NbWS3Te [P3m1, #156] by rVV10 -> volume 21.0 Å³/atom
MgHg2Zn3Se6 [P3m1] by MACE-MPA-0+D3(BJ) (machine-learned potential) -> volume 25.5 Å³/atom
SnCu4Sb [R-3m, #166] by PET-OMAD-S (machine-learned potential) -> lowest optical phonon at the zone centre (negative if imaginary) 28.99 cm⁻¹
InN [F-43m, #216], uniaxially strained by +1% along [110] by HSE06 -> calculated smallest direct gap 0.437 eV; vs experimental value: unstrained InN (zincblende, F-43m): band gap 0.61 eV (direct)
CaZnGe [P4/nmm] by PET-OMAD-S (machine-learned potential) -> shear modulus (Hill average) 36.82 GPa, Young's modulus (Hill average) 91.14 GPa, elastic constant C11 106.8 GPa, elastic constant C12 28.10 GPa, elastic constant C13 39.35 GPa, elastic constant C33 93.92 GPa
GaAlP2 [C2/m] by PET-OMat-S+D3(BJ) (machine-learned potential) -> formation energy -0.29 eV/atom
BSi2P [I-42d] by PBEsol -> elastic Debye temperature 794.2 K
Ir3Fe [P4/mmm, #123], (110)-plane biaxial strain: +2.4% by r2SCAN -> net magnetic moment 0.00 μB/atom
Ti2Pd2GeSi [R3m] by B3LYP -> calculated smallest direct gap 2.095 eV, shear modulus (Hill average) 53.65 GPa, Young's modulus (Hill average) 142.8 GPa, elastic constant C11 229.9 GPa, elastic constant C12 104.4 GPa, elastic constant C13 87.97 GPa
AuAgPt8 [P2/m, #10] by EAM (force field) -> bulk modulus 224 GPa
PbP2O6 [C2/m, #12] by HSE06 -> lowest optical phonon at the zone centre (negative if imaginary) -551.5 cm⁻¹
SiGe3N4 [Pm] by HSE06 -> volume 14.0 Å³/atom